DFT results

Compound, Symmetry, System, Theory, Remark, Result
hexagonal La₂O₃, -, "carbon on the lanthanum site (CLa), N↑ − N↓ equivalent to 3 μB at q = +4 and 2 μB at q = +3, higher-lying local minimum at q = +3", DD-r²SCAN + one-dimensional multiphonon theory with HSE06 coupling, "it has rearranged away from the named sites; the same atoms are lower as another defect; the spin is unsure; the host also self-traps holes; from an extrapolated curve; the repulsion is overstated; such values missed their lab check badly, and real capture can be far faster", "hole trapping cross-section at 300 K, direct multiphonon mechanism, trap charge +3 before capture 6.8e-20 cm²"
α-Al2O3, R-3c, "C on Al's site next to Ga on Al's site, in its lowest form at each charge", DFT-r2SCAN, the supercell may bias an open shell's anisotropy; not checked against measurements, "minimum eigenvalue of the elastic dipole tensor P(q = +2), electron chemical potential at the VBM (positive for a defect that expands the host) -0.6 eV; second-largest principal value of the elastic dipole tensor Pij at q = +2 with the Fermi level at the valence band edge (positive sign for expansion) 1.8 eV; maximum principal elastic dipole, charge +2, EF − E_VBM = 0 (positive for expansion) 26.7 eV"
alpha-cristobalite SiO₂ (101) surface carrying 4.9 × 10¹⁴ single silanols/cm², -, "band of the O-H stretch of weakly hydrogen-bonded OH bonded to Al and Si (one mode per cell) at the reacting site after the step O-SiMe3* + AlMe2(OiPr) → O-AlMe(OiPr)* + SiMe4 (earlier: SiMe3(NMe2) binds at O-H and loses NMe2 as HNMe2), 1.6 nm² supercell", rev-vdW-DF2, not checked against measurements; the product may have lower forms, surface-normal component of the infrared intensity per cell 0.4 km/mol
initially clean Ge(100)-p(2×2) (asymmetric dimers) with 4.7 F/nm² added, -, "recoil ejection of GeF from the surface, GeF with 3 Ge-Ge bonds to the surface given 6.046 eV of translational energy straight out along the normal, its Ge starting 1.64 Å under the highest atom, single run in a 1.28 nm² cell at 0 K", r²SCAN molecular dynamics, -, Δz of GeF at 165.71 fs 3.51 Å; Δz of GeF at 208.21 fs 4.01 Å
"loss of one I atom from adsorbed AlI₃ to the surface, forming AlI₂* and I*, on Al-terminated NiAl(100)", -, -, harmonic transition-state theory on rev-vdW-DF2, this method missed its lab check on barriers; it probably has a faster way to split, log10 of the forward rate coefficient in s⁻¹ at 200 °C 10.8; log10 of the forward rate coefficient in s⁻¹ at 300 °C 11.0; log10 of the forward rate coefficient in s⁻¹ at 400 °C 11.1; log10 of the reactive sticking probability at 300 °C 0.0
amorphous In-Ga-Zn oxide (In:Ga:Zn = 3:2:1), -, "O atom (bonded to 1 In and 2 Ga; 3.11 Å from the defect) at interstitial H (charge -1; as H on metal; nearest metals Ga at 1.7 Å, Ga at 1.9 Å, Ga at 2.8 Å, Ga at 2.9 Å and In at 3.3 Å)", LAK on r²SCAN geometries, such values missed their lab check; a learned potential made the glass; usually not the lowest form at this charge, oxygen-17 quadrupolar coupling C_Q 5.19 MHz
atomic O adsorbed on Ru(0001) precovered with 1.3 cod per nm², -, "1.59 nm² cell, cod: 1,5-cyclooctadiene", RPBE//rev-vdW-DF2, the same calculation in rev-vdW-DF2 missed its lab check on clean surfaces; the clean surface's cell may differ in width, change in adsorption energy relative to the clean surface (positive = weaker binding) 0.09 eV
SiH₃SiH₂SiH₂–H bond-breaking step Si₃H₈* → SiH₃SiH₂SiH₂* + H* on Si-terminated CoSi₂(111) with 1.3 iPr-amd nm⁻² preadsorbed, -, "1.49 nm² cell, iPr-amd: N,N'-diisopropylacetamidinate", harmonic transition-state theory on r²SCAN+rVV10//rev-vdW-DF2, the same calculation in rev-vdW-DF2 missed its lab check on clean surfaces' barriers, "log10 of the forward rate coefficient in s⁻¹ at 200 °C 8.4; log10 of the forward rate coefficient in s⁻¹ at 300 °C 9.0; log10 of the forward rate coefficient in s⁻¹ at 400 °C 9.4; log10 kb (s⁻¹ per site, unit coverages) at 300 °C -1.2; log10 of the reactive sticking coefficient at 300 °C, neglecting site blocking by the layer -4.5"
free-standing (110) slab of tetragonal (P42/nmc) ZrO₂ with 6 cation layers, -, "1 adsorbed HCl per face per 26 Å² surface unit cell, indices based on a 3.6 × 3.6 × 5.2 Å unit cell", r²SCAN+rVV10, not checked against measurements; it may have no barrier to the lower form; only metastable, surface stress along the 5.08 Å cell edge (tensile positive) -3.46 N/m; surface stress perpendicular to the 5.08 Å cell edge (tensile positive) -2.24 N/m; magnitude of the surface shear stress along the 5.08 Å cell edge 0.02 N/m
PtAl2, Fm-3m, interstitial O next to a vacancy of Al, DFT-PBEsol, "not checked against measurements; a lower pair with a displaced host atom isn't counted; a host atom left its site as it relaxed; only metastable, as the same atoms are lower as a pair", "E_f − E_f,min for O sites, Pt-rich limit bounded by zero native defect formation energy 2.54 eV; E_f − E_f,min for O sites, Al-rich limit bounded by zero native defect formation energy 3.98 eV; relative formation energy of O (most stable site = 0) at chemical potentials midway between the two limits 3.08 eV"
Ti₃SiC₂, "P6₃/mmc, No. 194", platinum on the carbon site (PtC), optB86b-vdW on r²SCAN geometries, not checked against measurements, solution energy of Pt relative to bulk Pt and diamond 4.49 eV
Al(111)-supported Nb5 cluster, -, "adsorption only, no surface reaction", RPBE, the same calculation in r2SCAN+rVV10 missed its lab check; rests on an intact structure that is metastable against reacting with the surface, E(heaped or upright) − E(flat-lying) 0.19 eV
amorphous Si₃N₄ with 4.3 NH₂/nm² and 4.3 NH/nm², -, "band of the umbrella of CH3 bonded to Si (3 modes per cell) at the reacting site after the step N-H* + SiMe3(NMe2) → N-SiMe3* + HNMe2, 1.2 nm² supercell", rev-vdW-DF2, "not checked against measurements; one small patch, and a learned potential made the glass; the product may have lower forms", surface-normal component of the infrared intensity per cell 14 km/mol
w-GaN:In with In at 16.7% of cation sites, -, "film orientation (0001), -3% biaxial strain, single quasi-random Ga₄₀In₈N₄₈ supercell, lowest unconstrained path located for switching 48 formula units", r²SCAN+rVV10, -, volume per cation site (TS) 23.42 Å3; ratio of lattice constants c/a at the transition state 1.749; computed band-gap energy (at the transition state) 1.80 eV
"freestanding HfO₂ membrane with (001) faces and 6 cation layers, derived from the monoclinic P21/c polymorph", -, "p(2×1), clean surfaces, 1 substitutional Mg at Hf sites with 1 O vacancy per 53 Å² cell, dopants in the middle of the film", r²SCAN+rVV10, not checked against measurements; the k-mesh can miss a band edge, "ionisation potential referenced to the higher of the two faces' vacuum levels 7.41 eV; ionization potential (IP) at the face with the lower vacuum level 6.79 eV; electron affinity (E_vac − EC), higher-E_vac face 3.91 eV; EA (lower-vacuum-level face) 3.29 eV; computed band-gap energy (counting any surface states) 3.50 eV"
NbB₂, "P6/mmm, No. 191", "interstitial fluorine diffusion, highest-energy transition state of (001) in-plane migration, F neighboring 2 B", DFT-r2SCAN, "the real crystal is probably full of vacancies, unlike this ideal one", QTAIM atomic charge q(F) -0.94 e; Bader atomic volume of fluorine 7.2 Å3
the third transition state in the aqueous cleavage of the Si-Si bond of Si(OH)3-SiH2PH2 (a cluster model of phosphorus-doped silicon) by OH⁻, -, "3 further explicit waters, etchant at 1 mol/L, associative path; at this point: H transfer", B3LYP-D4/C-PCM, -, silicon–silicon separation along the bond to the leaving group 4.049 Å; absolute value of the imaginary frequency 1012 1/cm
wurtzite GaN with Be on 4.17% of the cation sites and Zr on 4.17% of the cation sites, -, "stress-free, one quasi-random Ga44Be2Zr2N48 cell", DFT-r2SCAN, not checked against measurements, c-axis longitudinal speed of sound under open-circuit conditions 7.96 km s⁻¹
ZnTe, -, "phosphorus–chlorine defect pair (PTe–ClTe), charge 0, Cs symmetry, local vibrational mode: the 2nd highest of 9", DFT-r2SCAN, -, mode kinetic energy fraction on the defect P 0.81; mode KE fraction on one Zn at 2.33 Å from defect P (higher of 2 values) 0.09; kinetic energy fraction of the mode localized on the smaller contributor of the 2 Zn neighbors at 2.33 Å from the defect P 0.09; angular deviation from ⟨110⟩ of the motion of the phosphorus atom in the defect 0 degrees
amorphous 1:3:6 indium-gallium-zinc oxide, -, "O atom (bonded to 3 Zn; 2.80 Å from the defect) at an O vacancy holding one H (charge -1; as H on metal; the missing O was bonded to 1 Ga and 3 Zn; nearest metals Zn at 1.5 Å, Ga at 1.7 Å, Zn at 2.0 Å, Zn at 2.3 Å and Ga at 3.4 Å)", LAK on r²SCAN geometries, "such values missed their lab check; a learned potential made the glass; metals trap two of the electrons, and in HSE06 such forms are almost never as stable as charge +1", oxygen-17 quadrupolar coupling C_Q 4.16 MHz
amorphous InGaZnO4 with 6.9 OH per nm², -, "band of the antisymmetric C-H stretch of CH3 bonded to C (4 modes per cell) at the reacting site after the step O-AlMe(OiPr)* + H2O → O-Al(OH)(OiPr)* + CH4 (earlier: AlMe2(OiPr) monomer binds at O-H and loses Me as CH4), 1.2 nm² cell", r²SCAN+rVV10, "one small patch, and a learned potential made the glass; the product may have lower forms", average length of the stretching bonds 1.094 Å; longitudinal Cartesian force constant between the bonded atoms 29.7 eV/Å²
diamond cubic Si, Fd-3m, "Al on Si's site next to Se on Si's site, charge 0, spin 1/2, about C3v symmetry", DD-PBE0 on HSE06 geometries, probably depends on the cell's size, total net spin on aluminum atoms 0.02 electrons; total net spin on selenium atoms 0.04 electrons; total net spin on silicon atoms 0.94 electrons
the reaction MoCp(CO)2(NO)(g) + 29/10 CH3OH(g) → Mo(s) + 4/5 CpH(g) + 59/10 HCHO(g) + 1/2 N2(g), -, -, ωB97M-V with measured sublimation enthalpies, this method missed its lab check, ΔHr at 298 K 2.05 eV
lone Mg adatom on an octahedrally coordinated (1T) ZrS₂ monolayer, -, -, transition-state theory on HSE06//r²SCAN+rVV10 with r²SCAN+rVV10's prefactor, the same calculation in r2SCAN+rVV10 missed its lab check on barriers; the program warned about an electronic state; may depend on the cell and k-mesh, Γ_hop per path in the easiest direction at 25 °C 10 s⁻¹; Γ_hop per path in the easiest direction at 100 °C 2400 s⁻¹; Γ_hop per path in the easiest direction at 250 °C 1.2e+06 s⁻¹; Γ_hop per path in the easiest direction at 400 °C 3.8e+07 s⁻¹